Within HSE06, Ti2ReB2 (titanium rhenium boride) (P4/mbm, no. 127) is found to have a density of states within about 0.2 eV of the Fermi level of 0.189 states/eV per atom.
Within HSE03, MgScCu2 intermetallic (P4/mmm, no. 123) is found to have a density of states within about 0.2 eV of the Fermi level of 0.507 states/eV per atom and a mean Fermi velocity of 5.882 10⁵ m/s.
BaCd2Sb (P4mm) was studied in HISS, where its density of states within about 0.2 eV of the Fermi level equals 0.429 states/eV per atom, its mean Fermi velocity equals 5.122 10⁵ m/s, its elastic constant C11 equals 68.15 GPa, its elastic constant C12 equals 14.75 GPa, its elastic constant C13 equals 18.78 GPa and its elastic constant C33 equals 46.45 GPa.
Within AM05, Nb3Pd intermetallic (Cmmm, no. 65) (remark: doubtful) is found to have a density of states within about 0.2 eV of the Fermi level of 0.879 states/eV per atom.
Hf2V3Co intermetallic (R-3m, no. 166) (+2% [11-20] uniaxial strain) was studied in r2SCAN, where its density of states within about 0.2 eV of the Fermi level equals 0.634 states/eV per atom, its energy relative to the unstrained cell equals 3.189 meV/atom and its uniaxial stress, positive in tension equals 3.317 GPa.
Si4C3Ge (P-43m) (+1.5% biaxial strain in the (001) plane) was studied in r2SCAN (remark: doubtful: the k-mesh, or the interpolation on it, may be too coarse), where its density of states within about 0.2 eV of the Fermi level equals 0.108 states/eV per atom.
BaRhCu2 intermetallic (R3m, no. 160) was studied in SOGGA11, where its density of states within about 0.2 eV of the Fermi level equals 0.469 states/eV per atom and its mean Fermi velocity equals 5.570 10⁵ m/s.
Within OFR2, Sr2CuAl intermetallic (R3m, no. 160) (with the lattice vectors of Sr2PtAl) is found to have a density of states within about 0.2 eV of the Fermi level of 0.983 states/eV per atom and a mean Fermi velocity of 3.146 10⁵ m/s.
Within HSE06, MgCu3 intermetallic (I4/mmm, no. 139) is found to have a density of states within about 0.2 eV of the Fermi level of 0.255 states/eV per atom and a mean Fermi velocity of 13.22 10⁵ m/s.
Within N12, YAgNiB2C (I-4m2, no. 119) is found to have a density of states within about 0.2 eV of the Fermi level of 0.462 states/eV per atom.
PbZnSn2Sb4 (I-4) (at 4.5 GPa) was studied in LDA, where its density of states within about 0.2 eV of the Fermi level equals 0.512 states/eV per atom.
PdNb2Se6 (palladium niobium selenide) (C2/m, no. 12) was studied in rVV10, where its density of states within about 0.2 eV of the Fermi level equals 0.196 states/eV per atom, its shear modulus (Hill average) equals 18.64 GPa, its Young's modulus (Hill average) equals 48.54 GPa and its Poisson's ratio (Hill average) equals 0.302.